Computed values

NiTa2O6 (P42/mnm), As substituting for Ni, 1 in 4
functional: AM05
net spin moment of the cell: 5 μB
largest spin moment on one atom: 1.402 μB

potassium strontium rhodium hydride KSrRhH6 (F-43m, no. 216), Ru-for-Rh substitution (Ru_Rh), 1 in 8
functional: DFT-r2SCAN
net spin moment of the cell: 1 μB

Mg2SiTe4 (I-42m, no. 121), Bi-for-Si substitution (Bi_Si), 1 in 8
functional: DFT-PBEsol
net spin moment of the cell: 0.997 μB
largest spin moment on one atom: 0.116 μB

InGa5PAs5 (P2), Cd substituting for Ga (site 2 of 3), 1 in 10
functional: DFT-r2SCAN
remark: doubtful
net spin moment of the cell: 0.331 μB
largest spin moment on one atom: 0.045 μB

francium palladium fluoride Fr2PdF4 (P4/mmm, no. 123), Cu-for-Pd substitution (Cu_Pd), 1 in 4
functional: BEEF-vdW
net spin moment of the cell: 0.999 μB
largest spin moment on one atom: 0.649 μB

magnesium chromium aluminum sulfide Mg2CrAl3S8 (R-3m, no. 166), neutral Mg antisite on the Al site (Mg_Al), 28-atom cell
functional: DFT-r2SCAN
net spin moment of the cell: 5.001 μB
largest spin moment on one atom: 2.898 μB

ordered AlAs0.125Sb0.875 (P3m1, no. 156), Cd-for-Al substitution (Cd_Al) (site 6 of 8), 1 in 32
functional: DFT-PBEsol
remark: doubtful: the moment doesn't fit the electron count, so bands are partly filled on this k-mesh
net spin moment of the cell: 0.517 μB
largest spin moment on one atom: 0.057 μB

NpBaP2O8 (C2/c, no. 15), neutral missing Ba atom (v_Ba), 48-atom cell
functional: DFT-r2SCAN
net spin moment of the cell: 10 μB
largest spin moment on one atom: 2.701 μB

SiO2 (P21/c, no. 14), Ga-for-Si substitution (Ga_Si) (site 3 of 4), 1 in 16
functional: DFT (LDA)
net spin moment of the cell: 0.997 μB
largest spin moment on one atom: 0.335 μB

α-GeTe, Cr-for-Ge substitution (Cr_Ge), 6.25% Cr
functional: Hartree-Fock
net spin moment of the cell: 4 μB
largest spin moment on one atom: 4.281 μB

yttrium uranium oxide Y6UO12 (R-3, no. 148), neutral native Y interstitial (Y_i), 38-atom cell
functional: DFT-PBEsol
net spin moment of the cell: 3 μB
largest spin moment on one atom: 1.215 μB

orthorhombic Ba2SiO4, Cr-for-Si substitution (Cr_Si), 1 in 4
functional: DFT-r2SCAN
net spin moment of the cell: 2 μB
largest spin moment on one atom: 1.549 μB

KGeVCl6 (P312, no. 149), neutral native Cl interstitial (Cl_i), 27-atom cell
functional: DFT-r2SCAN
net spin moment of the cell: 5 μB
largest spin moment on one atom: 1.685 μB

alpha-OsP4, Mn-for-Os substitution (Mn_Os), 1 in 6
functional: EV93
net spin moment of the cell: 1 μB
largest spin moment on one atom: 1.115 μB

Ga3InP2As2 (R3m, no. 160), neutral Ga antisite on the P site (Ga_P) (site 3 of 4), 48-atom cell
functional: r2SCAN+D4
remark: doubtful: the moment doesn't fit the electron count, so bands are partly filled on this k-mesh
net spin moment of the cell: 1.749 μB
largest spin moment on one atom: 0.226 μB

ordered Sn1.5Si1.5N4 (P-6, no. 174), Bi-for-Si substitution (Bi_Si), 1 in 6
functional: DFT-r2SCAN
remark: doubtful
net spin moment of the cell: 0.333 μB
largest spin moment on one atom: 0.077 μB

zircon VLuO4, Yb-for-Lu substitution (Yb_Lu), 1 in 6
functional: PBEsol+SOC
remark: 4f moments left out
net spin moment of the cell: 0.001 μB
largest spin moment on one atom: 0.000 μB

Cu2MgP2O8 (P1, no. 1), neutral missing Cu atom (v_Cu) (site 2 of 2), 26-atom cell
functional: DFT-PBEsol
net spin moment of the cell: 1 μB
largest spin moment on one atom: 0.649 μB

ZnMoO4 (P2/c), Sn substituting for Mo, 1 in 4
functional: WC
net spin moment of the cell: 2 μB
largest spin moment on one atom: 0.646 μB

hexagonal WSi2 (P6222, no. 180), Mn-for-Si substitution (Mn_Si), 1 in 18
functional: r2SCAN+rVV10
remark: doubtful: the moment doesn't fit the electron count, so bands are partly filled on this k-mesh
net spin moment of the cell: 3.612 μB
largest spin moment on one atom: 3.496 μB

magnesium cadmium zinc oxide Mg2CdZn5O8 (P3m1, no. 156), neutral missing Cd atom (v_Cd), 64-atom cell
functional: DFT (LDA)
net spin moment of the cell: 0.000 μB
largest spin moment on one atom: 0.000 μB

intermetallic Hf2PdAg3 (P4mm, no. 99), Cu-for-Pd substitution (Cu_Pd), 1 in 4
functional: DFT-PBEsol
remark: doubtful
net spin moment of the cell: 0.705 μB

Cd4Zn2S5Te (P1), Sb substituting for S (site 5 of 5), 1 in 10
functional: DFT-r2SCAN
remark: doubtful
net spin moment of the cell: 0.333 μB
largest spin moment on one atom: 0.080 μB

ilmenite-type MgGeO3, Co-for-Mg substitution (Co_Mg), 12.5% Co
functional: DFT-r2SCAN
net spin moment of the cell: 3 μB
largest spin moment on one atom: 2.608 μB

Li2SrSe2 (P-3m1), neutral Sr interstitial, 30-atom cell
functional: DFT-PBEsol
remark: doubtful
net spin moment of the cell: 0.300 μB
largest spin moment on one atom: 0.019 μB

indium gallium aluminum nitride In3GaAl4N8 (Pm, no. 6), neutral native In interstitial (In_i), 32-atom cell
functional: DFT-r2SCAN
remark: doubtful
net spin moment of the cell: 0.339 μB
largest spin moment on one atom: 0.031 μB

lead bismuth selenide Pb2Bi2Se5 (P-3m1, no. 164), In-for-Pb substitution (In_Pb), 1 in 8
functional: rev-vdW-DF2
remark: doubtful: the moment doesn't fit the electron count, so bands are partly filled on this k-mesh
net spin moment of the cell: 0.552 μB
largest spin moment on one atom: 0.104 μB

ullmannite-type IrSbS, Br-for-S substitution (Br_S), 1 in 8
functional: DFT-PBEsol
remark: doubtful: the moment doesn't fit the electron count, so bands are partly filled on this k-mesh
net spin moment of the cell: 0.606 μB
largest spin moment on one atom: 0.051 μB

vanadium oxide V2O5 (Fdd2, no. 43), N-for-O substitution (N_O) (site 1 of 3), 3.33% N
functional: DFT-PBEsol
net spin moment of the cell: 1 μB
largest spin moment on one atom: 0.537 μB

Ga4P2AsSb (P2221, no. 17), Sn-for-As substitution (Sn_As), 1 in 4
functional: DFT-PBEsol
remark: doubtful
net spin moment of the cell: 0.155 μB
largest spin moment on one atom: 0.023 μB

GaInSSe (R3m, no. 160), Co-for-In substitution (Co_In) (next to 1 Ga and 3 S), 12.5% Co
functional: DFT (LDA)
net spin moment of the cell: 2.018 μB
largest spin moment on one atom: 1.853 μB

rubidium aluminum antimonide Rb6AlSb3 (P21/m, no. 11), Si-for-Al substitution (Si_Al), 1 in 4
functional: DFT-HSE06
remark: doubtful
net spin moment of the cell: 1 μB